First-principles data

* O vacancy with added H and OH near the interface of SiO2 on the polar faces of 4H-SiC, 0.9 Å into a-SiO2 from interface 1, SiO2/4H-SiC(0001) (Si face): DFT (r2SCAN) (remark: one site in one model; a lower structure may be missing; not checked against measurements) passivation reaction energy (negative if exothermic) exchanging atoms with H2 molecules and O2 molecules (Fermi level at mid-gap of 4H-SiC) -4.25 eV, passivation reaction energy (negative if exothermic) from H2O (Fermi level at mid-gap of 4H-SiC) -1.76 eV